Simulation summary

## isolated He atom on suspended monolayer h-BN with one N monovacancy, relaxed defect has out-of-plane asymmetry, one face labeled upper, at the transition state for passing through it
r2SCAN+rVV10 results
sheet deformation energy: 1.07 eV
net spin magnetic moment μs: 1 Bohr magnetons